Relaxed structures from a DFT study of interstitial Na at the Te core of the 30° Shockley partial in ZnTe (F-43m)

They can include metastable forms and reference structures, such as a clean host or a free molecule. Learned potentials proposed many of the starting structures, and made any amorphous part.

The defect in the dipole's cell (NaTe288Zn288, net moment 1 μB), relaxed in r2SCAN:
577
Lattice="23.1802 -21.2111 1.0321 21.8721 21.2111 -1.1864 0 0 17.2967" pbc="T T T"
Te 11.881 10.129 -0.551
Zn 29.393 11.069 -0.543
Te 29.391 13.694 -0.509
Te 16.952 6.607 -0.374
Te 24.461 6.618 -0.352
Zn 26.939 7.519 -0.418
Te 19.42 10.135 -0.377
Te 26.912 10.157 -0.44
Zn 14.392 11.003 -0.441
Zn 21.918 11.021 -0.378
Te 14.415 13.665 -0.436
Te 21.921 13.668 -0.355
Zn 16.927 14.54 -0.363
Zn 24.419 14.56 -0.393
Zn 24.535 3.976 -0.266
Zn 19.45 7.485 -0.344
Te 24.452 17.206 -0.321
Zn 19.498 18.094 -0.269
Te 22.061 3.081 -0.237
Te 27.23 -0.455 -0.068
Zn 22.238 0.438 -0.073
Zn 29.673 0.501 -0.105
Te 12.423 -0.509 -0.001
Zn 14.853 0.425 -0.022
Zn 19.905 -3.095 0.107
Te 17.427 -3.982 0.168
Zn 27.431 -3.104 0.152
Te 15.005 -7.512 0.347
Te 30.057 -7.49 0.293
Te 32.584 -3.902 0.283
Zn 12.445 -3.148 0.299
Zn 32.564 -6.584 0.379
Zn 10.022 -6.654 0.572
Te 9.986 -4.039 0.606
Te 40.164 -4.017 0.744
Zn 35.122 -3.054 0.688
Zn 5.083 -3.121 0.795
Te 42.829 -0.46 0.891
Te 5.15 -0.463 0.964
Te 35.244 -0.4 1.038
Zn 2.704 0.465 1.022
Zn 40.367 0.451 0.95
Te 40.551 3.096 1.182
Zn 5.508 3.984 1.297
Zn 35.645 4.078 1.374
Te 35.673 6.697 1.412
Zn 8.1 7.49 1.521
Te 10.706 3.018 1.625
Te 33.161 3.259 1.623
Zn 30.655 7.59 1.594
Te 30.65 10.21 1.603
Te 13.164 6.592 1.697
Te 28.198 6.641 1.737
Te 15.654 10.129 1.732
Zn 25.661 11.038 1.731
Zn 28.155 14.571 1.674
Zn 13.203 3.929 1.771
Zn 28.25 4.003 1.834
Te 20.713 6.611 1.828
Zn 15.67 7.471 1.774
Zn 23.202 7.498 1.811
Te 23.17 10.143 1.782
Zn 18.159 11.008 1.782
Te 18.173 13.662 1.801
Te 25.66 13.678 1.758
Zn 20.676 14.55 1.813
Te 18.309 3.079 1.903
Te 25.792 3.086 1.904
Zn 20.793 3.964 1.914
Te 20.722 17.2 1.885
Zn 23.226 18.104 1.857
Te 23.497 -0.454 2.105
Te 30.891 -0.455 2.075
Zn 11.11 0.382 2.067
Zn 18.519 0.436 2.106
Zn 25.964 0.446 2.077
Te 16.059 -0.457 2.173
Te 26.157 -18.102 2.281
Zn 21.177 -17.21 2.311
Te 21.17 -3.977 2.279
Te 28.72 -3.979 2.34
Zn 16.169 -3.101 2.328
Zn 23.656 -3.098 2.267
Te 21.248 -14.565 2.391
Te 28.756 -14.573 2.411
Zn 23.751 -13.68 2.378
Te 23.772 -11.03 2.4
Zn 26.277 -10.158 2.423
Zn 18.778 -10.14 2.433
Te 18.748 -7.5 2.41
Te 26.265 -7.505 2.386
Zn 21.238 -6.621 2.365
Zn 28.768 -6.636 2.44
Zn 31.223 -3.093 2.383
Zn 33.193 0.736 2.365
Zn 16.295 -13.651 2.482
Te 31.3 -11.055 2.523
Te 16.286 -11.019 2.51
Zn 13.753 -6.636 2.519
Te 13.705 -4.007 2.458
Zn 33.809 -10.175 2.625
Te 33.823 -7.5 2.564
Zn 11.282 -10.152 2.669
Te 11.271 -7.529 2.708
Zn 36.343 -6.66 2.751
Te 36.402 -4 2.819
Zn 8.803 -3.111 2.824
Te 6.305 -4.006 2.932
Zn 38.932 -3.127 2.914
Te 8.843 -0.484 3.109
Te 39.136 -0.474 3.098
Zn 36.686 0.424 3.147
Zn 6.433 0.491 3.098
Zn 44.057 0.455 3.076
Te 1.466 -0.449 3.17
Te 6.78 3.114 3.45
Zn 39.329 4.004 3.359
Te 36.851 3.083 3.472
Zn 34.424 7.577 3.588
Zn 9.36 3.943 3.701
Te 9.354 6.604 3.699
Te 31.911 6.776 3.75
Zn 31.921 4.18 3.774
Zn 11.877 7.456 3.84
Te 11.881 10.131 3.775
Zn 29.396 11.063 3.786
Te 29.391 13.689 3.821
Zn 26.941 7.521 3.903
Te 19.415 10.132 3.948
Te 26.912 10.157 3.885
Zn 14.39 11.001 3.886
Zn 21.913 11.019 3.946
Te 14.412 13.663 3.89
Zn 24.417 14.562 3.931
Te 14.521 3.061 3.971
Te 29.519 3.104 3.975
Zn 17.014 3.951 4.043
Te 16.941 6.602 3.952
Te 24.462 6.617 3.973
Zn 19.439 7.482 3.983
Te 21.918 13.667 3.968
Zn 16.923 14.536 3.965
Te 24.45 17.207 3.999
Te 22.06 3.08 4.091
Zn 24.533 3.974 4.058
Zn 19.49 18.091 4.059
Zn 29.649 0.447 4.233
Te 12.356 -0.484 4.323
Te 19.775 -0.452 4.282
Te 27.2 -0.455 4.268
Zn 14.794 0.435 4.33
Zn 22.243 0.438 4.256
Te 24.93 -3.981 4.446
Zn 19.905 -3.095 4.433
Te 22.402 -18.108 4.464
Zn 24.918 -17.212 4.455
Te 24.996 -14.562 4.535
Te 22.497 -7.502 4.532
Zn 24.994 -6.629 4.537
Te 17.429 -3.981 4.494
Zn 27.424 -3.098 4.473
Te 17.517 -14.565 4.625
Zn 20.012 -13.675 4.562
Zn 27.513 -13.692 4.579
Te 20.022 -11.03 4.589
Te 27.54 -11.033 4.592
Zn 22.518 -10.149 4.561
Te 30.061 -7.494 4.618
Zn 17.491 -6.619 4.574
Te 32.594 -3.901 4.587
Zn 12.447 -3.103 4.624
Zn 30.054 -10.165 4.679
Zn 15.036 -10.138 4.683
Te 15.009 -7.509 4.673
Zn 32.566 -6.583 4.698
Te 12.544 -11.012 4.811
Zn 10.019 -6.657 4.892
Te 10.001 -4.04 4.95
Zn 35.145 -3.118 4.977
Zn 33.148 0.736 5.036
Te 40.158 -4.02 5.077
Zn 5.08 -3.101 5.112
Te 5.169 -0.45 5.223
Te 42.809 -0.462 5.226
Te 35.447 -0.475 5.318
Zn 2.723 0.461 5.339
Zn 40.349 0.451 5.288
Zn 10.04 0.299 5.425
Te 40.545 3.097 5.506
Zn 5.519 3.973 5.62
Zn 35.66 4.072 5.635
Te 35.677 6.693 5.72
Te 10.589 2.963 5.845
Te 33.183 3.236 5.868
Zn 8.11 7.46 5.868
Zn 30.655 7.591 5.933
Te 30.65 10.209 5.94
Te 13.13 6.527 6.017
Zn 28.141 14.563 5.999
Zn 13.138 3.83 6.082
Zn 28.252 4.003 6.11
Te 28.197 6.641 6.06
Zn 15.633 7.437 6.098
Zn 23.197 7.493 6.132
Te 15.64 10.104 6.056
Te 23.164 10.137 6.105
Zn 18.145 10.992 6.107
Zn 25.655 11.029 6.055
Te 18.166 13.649 6.126
Te 25.649 13.668 6.081
Zn 20.669 14.542 6.136
Te 18.299 3.074 6.224
Te 25.794 3.086 6.227
Zn 20.782 3.959 6.237
Te 20.707 6.606 6.151
Te 20.716 17.193 6.21
Zn 23.219 18.098 6.175
Te 31.081 -0.383 6.348
Te 23.496 -0.454 6.439
Zn 18.501 0.43 6.426
Zn 25.959 0.446 6.412
Te 16.045 -0.459 6.496
Te 26.158 -18.105 6.61
Zn 21.172 -17.209 6.635
Te 21.17 -3.977 6.606
Zn 16.152 -3.101 6.646
Zn 23.656 -3.099 6.592
Te 21.248 -14.563 6.714
Te 28.758 -14.581 6.746
Zn 23.752 -13.676 6.699
Te 23.775 -11.026 6.723
Zn 26.28 -10.15 6.745
Te 18.747 -7.499 6.736
Te 26.275 -7.495 6.708
Zn 21.237 -6.621 6.69
Te 28.745 -3.956 6.653
Zn 31.239 -3.029 6.663
Zn 16.297 -13.651 6.798
Te 16.286 -11.019 6.833
Zn 18.778 -10.138 6.757
Zn 13.75 -6.622 6.839
Zn 28.78 -6.618 6.759
Te 13.694 -4.001 6.788
Te 31.303 -11.074 6.858
Zn 33.805 -10.178 6.949
Te 33.819 -7.502 6.887
Zn 11.284 -10.156 6.989
Te 11.273 -7.538 7.025
Zn 36.341 -6.668 7.081
Zn 8.759 -3.078 7.122
Te 6.28 -4.023 7.249
Te 36.393 -4.005 7.154
Zn 38.921 -3.125 7.244
Te 39.101 -0.464 7.444
Zn 6.475 0.37 7.382
Zn 44.049 0.455 7.396
Te 1.452 -0.454 7.476
Te 8.866 -0.528 7.54
Zn 36.661 0.507 7.493
Zn 39.339 4.012 7.683
Te 6.763 3.039 7.772
Te 36.839 3.13 7.789
Zn 34.429 7.563 7.899
Zn 9.342 3.8 8.007
Zn 31.915 4.086 8.039
Te 9.364 6.509 8.035
Te 31.932 6.705 8.06
Te 11.875 10.114 8.095
Zn 29.388 11.06 8.114
Te 29.384 13.681 8.145
Zn 11.865 7.435 8.152
Zn 26.936 7.513 8.225
Te 26.907 10.15 8.209
Zn 14.385 10.991 8.208
Te 14.41 13.655 8.217
Te 14.493 3.015 8.288
Te 29.501 3.118 8.288
Te 16.931 6.588 8.272
Te 24.457 6.615 8.297
Zn 19.429 7.472 8.303
Te 19.408 10.124 8.272
Zn 21.906 11.012 8.269
Te 21.91 13.66 8.293
Zn 16.921 14.534 8.289
Zn 24.407 14.553 8.253
Te 24.433 17.197 8.323
Te 22.058 3.078 8.412
Zn 16.974 3.931 8.353
Zn 24.531 3.974 8.376
Zn 19.492 18.091 8.385
Zn 29.726 0.493 8.463
Te 12.319 -0.541 8.584
Te 19.765 -0.453 8.606
Te 27.271 -0.449 8.57
Zn 22.232 0.436 8.582
Zn 14.721 0.349 8.664
Te 22.395 -18.108 8.788
Zn 24.908 -17.211 8.77
Te 17.421 -3.981 8.816
Te 24.945 -3.973 8.768
Zn 19.898 -3.096 8.758
Zn 27.442 -3.097 8.786
Te 17.518 -14.559 8.948
Te 24.993 -14.561 8.858
Zn 20.015 -13.672 8.886
Zn 27.507 -13.686 8.897
Te 20.024 -11.027 8.913
Te 27.538 -11.029 8.916
Zn 22.522 -10.146 8.885
Te 22.503 -7.498 8.855
Te 30.058 -7.492 8.941
Zn 17.484 -6.619 8.899
Zn 25.001 -6.624 8.858
Te 32.574 -3.898 8.9
Zn 30.053 -10.164 8.998
Zn 15.031 -10.142 9.005
Te 15.002 -7.511 8.996
Zn 32.563 -6.585 9.019
Zn 12.46 -3.084 8.993
Te 12.54 -11.025 9.134
Zn 10.018 -6.675 9.207
Te 10.007 -4.076 9.23
Zn 35.111 -3.139 9.308
Te 40.157 -4.019 9.401
Zn 5.061 -3.123 9.428
Te 5.094 -0.468 9.498
Te 35.374 -0.458 9.628
Te 42.818 -0.461 9.559
Zn 40.356 0.45 9.619
Zn 2.667 0.459 9.655
Te 40.544 3.097 9.832
Zn 5.479 3.982 9.864
Zn 35.688 4.089 9.981
Te 35.675 6.703 10.05
Zn 33.17 0.726 10.152
Te 10.695 2.976 10.244
Te 33.179 3.284 10.224
Zn 8.112 7.451 10.16
Zn 30.669 7.562 10.237
Te 13.157 6.573 10.338
Te 30.653 10.186 10.254
Zn 28.132 14.548 10.32
Zn 13.19 3.903 10.398
Zn 28.246 4.005 10.446
Te 28.201 6.639 10.382
Zn 15.661 7.46 10.42
Te 15.649 10.121 10.382
Te 23.16 10.134 10.429
Zn 18.153 11.003 10.431
Zn 25.651 11.023 10.378
Te 25.642 13.661 10.404
Te 18.294 3.072 10.536
Te 25.794 3.083 10.546
Te 20.704 6.604 10.473
Zn 23.193 7.491 10.456
Te 18.169 13.658 10.451
Zn 20.673 14.547 10.462
Te 20.72 17.198 10.538
Zn 23.224 18.101 10.505
Zn 20.778 3.958 10.555
Te 23.518 -0.452 10.749
Te 30.963 -0.441 10.714
Zn 11.035 0.309 10.656
Zn 25.99 0.444 10.71
Te 16.053 -0.471 10.819
Zn 18.504 0.431 10.755
Te 26.136 -18.108 10.933
Te 21.175 -3.975 10.926
Zn 23.662 -3.097 10.912
Zn 21.174 -17.209 10.963
Te 21.247 -14.564 11.04
Zn 23.75 -13.677 11.024
Te 23.773 -11.027 11.048
Te 26.271 -7.498 11.033
Zn 21.239 -6.62 11.012
Te 28.738 -3.967 10.982
Zn 16.163 -3.107 10.982
Zn 31.25 -3.108 11.02
Te 28.754 -14.582 11.064
Zn 16.302 -13.648 11.124
Zn 26.278 -10.153 11.071
Zn 18.779 -10.138 11.08
Te 18.749 -7.499 11.057
Zn 28.777 -6.631 11.085
Te 13.708 -4.028 11.124
Te 31.303 -11.083 11.173
Te 16.286 -11.018 11.157
Te 33.817 -7.505 11.208
Zn 13.748 -6.65 11.174
Zn 11.282 -10.164 11.315
Zn 33.806 -10.183 11.267
Te 11.265 -7.545 11.353
Zn 36.338 -6.666 11.404
Zn 8.757 -3.193 11.39
Te 36.385 -3.998 11.478
Te 6.26 -4.037 11.569
Zn 38.919 -3.128 11.567
Te 8.779 -0.615 11.59
Zn 6.408 0.421 11.57
Zn 44.06 0.452 11.738
Te 1.471 -0.451 11.829
Te 39.087 -0.466 11.766
Zn 36.651 0.497 11.818
Zn 39.343 4.011 12.011
Te 6.775 3.111 12.061
Te 36.841 3.123 12.125
Zn 34.429 7.566 12.236
Zn 9.406 3.925 12.307
Zn 31.896 4.114 12.414
Te 9.372 6.578 12.367
Te 31.927 6.722 12.395
Te 11.882 10.133 12.422
Zn 29.397 11.051 12.431
Zn 11.893 7.459 12.477
Zn 26.94 7.516 12.549
Te 26.911 10.152 12.531
Zn 14.392 11.007 12.533
Te 14.409 13.671 12.544
Te 29.387 13.679 12.465
Te 14.526 3.046 12.608
Te 29.493 3.117 12.623
Te 16.943 6.598 12.597
Te 24.461 6.615 12.618
Zn 19.441 7.48 12.628
Te 19.416 10.131 12.595
Zn 21.914 11.02 12.594
Te 21.921 13.669 12.616
Zn 16.923 14.541 12.614
Zn 24.419 14.565 12.578
Te 24.458 17.213 12.647
Te 22.059 3.079 12.73
Zn 17.015 3.943 12.68
Zn 24.532 3.973 12.7
Zn 19.491 18.093 12.711
Te 19.785 -0.454 12.921
Te 27.24 -0.455 12.904
Zn 22.252 0.438 12.895
Zn 29.679 0.495 12.86
Te 12.314 -0.491 12.985
Zn 14.763 0.399 12.952
Te 22.398 -18.109 13.117
Zn 24.911 -17.208 13.106
Te 17.433 -3.987 13.145
Te 24.94 -3.976 13.092
Zn 19.909 -3.097 13.081
Zn 27.437 -3.104 13.118
Te 24.992 -14.56 13.185
Zn 20.013 -13.672 13.211
Zn 27.509 -13.694 13.226
Te 20.022 -11.028 13.237
Te 27.538 -11.036 13.24
Zn 22.519 -10.147 13.209
Te 22.5 -7.499 13.179
Zn 17.491 -6.625 13.224
Zn 24.998 -6.626 13.183
Te 32.578 -3.914 13.246
Te 17.515 -14.56 13.274
Zn 15.035 -10.15 13.334
Zn 30.054 -10.175 13.32
Te 15.009 -7.521 13.326
Te 30.057 -7.502 13.266
Zn 32.564 -6.602 13.348
Zn 12.434 -3.115 13.263
Te 12.539 -11.022 13.463
Zn 10.018 -6.667 13.535
Te 9.985 -4.053 13.558
Zn 35.116 -3.131 13.642
Te 40.154 -4.013 13.728
Zn 5.088 -3.09 13.754
Te 42.8 -0.459 13.884
Te 5.218 -0.428 13.862
Na 8.297 1.181 13.922
Te 35.364 -0.452 13.968
Zn 2.754 0.463 13.985
Zn 40.33 0.451 13.954
Te 40.539 3.096 14.162
Zn 5.522 3.977 14.258
Zn 35.686 4.083 14.323
Te 35.674 6.699 14.38
Zn 33.166 0.725 14.546
Zn 8.11 7.465 14.517
Te 10.732 3.021 14.602
Te 33.176 3.283 14.569
Zn 30.666 7.57 14.58
Te 30.654 10.193 14.582
Zn 28.143 14.564 14.64
Zn 13.275 3.924 14.743
Te 13.163 6.584 14.67
Te 28.199 6.644 14.709
Zn 15.672 7.468 14.746
Te 15.655 10.127 14.704
Zn 25.658 11.031 14.702
Te 25.652 13.671 14.729
Zn 28.239 4.011 14.786
Te 20.713 6.609 14.797
Zn 23.202 7.495 14.78
Te 23.168 10.14 14.753
Zn 18.16 11.007 14.754
Te 18.175 13.661 14.772
Zn 20.679 14.55 14.785
Zn 23.236 18.104 14.826
Te 18.309 3.078 14.867
Te 25.788 3.084 14.872
Zn 20.793 3.962 14.881
Te 20.73 17.201 14.857
Zn 25.969 0.444 15.05
Te 16.066 -0.463 15.114
Te 23.503 -0.454 15.078
Te 30.954 -0.448 15.055
Zn 11.06 0.322 15.147
Zn 18.524 0.436 15.063
Zn 23.661 -3.099 15.239
Te 26.167 -18.1 15.255
Zn 21.171 -17.211 15.289
Zn 23.747 -13.677 15.349
Zn 21.239 -6.622 15.338
Te 21.175 -3.978 15.253
Te 28.732 -3.97 15.31
Zn 16.165 -3.106 15.298
Te 21.244 -14.565 15.364
Te 28.762 -14.581 15.392
Te 23.772 -11.027 15.371
Zn 26.277 -10.154 15.393
Zn 18.779 -10.141 15.407
Te 18.75 -7.502 15.385
Te 26.269 -7.499 15.356
Zn 28.774 -6.632 15.409
Te 13.697 -4.008 15.42
Zn 31.245 -3.117 15.366
Zn 16.301 -13.652 15.454
Te 31.305 -11.073 15.503
Te 16.287 -11.022 15.485
Te 33.819 -7.5 15.54
Zn 13.747 -6.639 15.488
Zn 11.282 -10.155 15.643
Zn 33.808 -10.176 15.598
Te 11.265 -7.532 15.681
Zn 36.336 -6.649 15.734
Zn 8.771 -3.127 15.73
Te 36.376 -3.982 15.818
Te 6.28 -4.015 15.896
Zn 38.911 -3.12 15.894
Zn 44.08 0.454 16.04
Te 39.055 -0.459 16.099
Te 1.494 -0.448 16.13
Zn 6.419 0.377 16.145
Zn 36.603 0.497 16.217
Te 8.84 -0.59 16.281
Zn 39.33 4.009 16.341
Te 6.789 3.062 16.429
Te 36.83 3.127 16.471
Zn 34.425 7.565 16.568
Zn 9.386 3.865 16.709
Te 9.367 6.551 16.696
Te 31.926 6.712 16.726
Zn 31.903 4.093 16.778
Zn 11.878 7.455 16.811
Te 14.543 3.062 16.959
Te 29.487 3.12 16.952
Zn 17.034 3.956 17.012
Te 19.77 -0.451 17.249
Te 22.407 -18.108 17.434
Zn 24.919 -17.209 17.421
Te 24.936 -3.979 17.418
Te 24.993 -14.56 17.505
Zn 20.012 -13.675 17.537
Zn 27.506 -13.685 17.545
Zn 22.52 -10.149 17.535
Te 22.5 -7.502 17.505
Zn 17.489 -6.622 17.547
Zn 24.997 -6.629 17.509
Te 17.515 -14.562 17.602
Te 20.023 -11.03 17.563
Te 27.537 -11.029 17.562
Zn 30.05 -10.157 17.642
Zn 15.032 -10.144 17.657
Te 12.539 -11.021 17.786
